Simulation summary

With PBEsol+DMFT, we obtain for HfTiSb (I4/mmm) a long-time d-shell moment in the paramagnet (maximum over sites) of 0.377 μB, a largest unscreened (instantaneous) d-shell local moment of 1.716 μB and a mass enhancement factor of 1.244. With PBEsol+DMFT, we obtain for InTi (P4/mmm) (with the lattice vectors of MnIn) a long-time d-shell moment in the paramagnet (maximum over sites) of 0.246 μB, a largest unscreened (instantaneous) d-shell local moment of 1.667 μB and a mass enhancement factor of 1.272. With PBEsol+DMFT, we obtain for Co2RbP2 (I4/mmm) a long-time d-shell moment in the paramagnet (maximum over sites) of 0.084 μB, a largest unscreened (instantaneous) d-shell local moment of 1.392 μB and a mass enhancement factor of 1.209. Calculations on Y2Co2Ga (Immm) with PBEsol+DMFT yield a long-time d-shell moment in the paramagnet (maximum over sites) of 0.234 μB, a largest unscreened (instantaneous) d-shell local moment of 1.455 μB and a mass enhancement factor of 1.342. With PBEsol+DMFT, we obtain for IrRuO4 (Cmmm) a long-time d-shell moment in the paramagnet (maximum over sites) of 0.362 μB, a largest unscreened (instantaneous) d-shell local moment of 1.504 μB and a mass enhancement factor of 1.267. With PBEsol+DMFT, we obtain for CsCl-type CoTi (sheared by +4.5% between the [001] and [110] axes) a long-time d-shell moment in the paramagnet (maximum over sites) of 0.480 μB, a largest unscreened (instantaneous) d-shell local moment of 1.626 μB and a mass enhancement factor of 1.684. Calculations on Al3NiLa (I-4m2) with PBEsol+DMFT yield a long-time d-shell moment in the paramagnet (maximum over sites) of 0.093 μB, a largest unscreened (instantaneous) d-shell local moment of 0.988 μB and a mass enhancement factor of 1.160. Calculations on SnNi6As (P4/mmm) with PBEsol+DMFT yield a long-time d-shell moment in the paramagnet (maximum over sites) of 0.083 μB, a largest unscreened (instantaneous) d-shell local moment of 1.009 μB and a mass enhancement factor of 1.473.